[HISS] substitutional F at the O site in a-InGaZnO with In:Ga:Zn = 2:1:2 (remark: a learned potential made the glass; not checked against measurements; the sites that gave a value needn't be typical): standard deviation over sites of the reaction energy of filling the O vacancy (from ½F2, charge 0 when empty and +1 when filled, Fermi level at the conduction band minimum) = 0.45 eV
[ωB97M-V//ωB97X-D3(BJ)] gaseous Nb(NH2)4, name: tetraamidoniobium (remark: a ground state's spin is unsure; the ion is at best metastable): Nb 4d share of the extra electron's orbital in the relaxed anion = 60 %, Nb 5s share of the extra electron's orbital in the relaxed anion = 20 %, N 2p share of the extra electron's orbital in the relaxed anion = 16 %, root-mean-square radius of the extra electron's orbital in the relaxed anion = 1.8 Å
[r2SCAN+rVV10] adsorbate-free Mo(110), reaction SiHMe3 → SiMe3* + H* (dissociative adsorption), 1.12 nm² surface cell: zero-point correction to the reaction energy (from the separated reactants to the product) = -0.06 eV
[binary-encounter-Bethe (BEB) theory on Hartree-Fock orbitals with an ωB97M-V threshold] gaseous Si(OSiH3), name: (siloxo)silicon (remark: not checked against measurements): total electron-impact ionization cross section at 50 eV = 8.92 Å², total electron-impact ionization cross section at 70 eV = 9.04 Å², total electron-impact ionization cross section at 100 eV = 8.51 Å², total electron-impact ionization cross section at 200 eV = 6.46 Å², total electron-impact ionization cross section at 500 eV = 3.67 Å², total electron-impact ionization cross section at 1000 eV = 2.20 Å²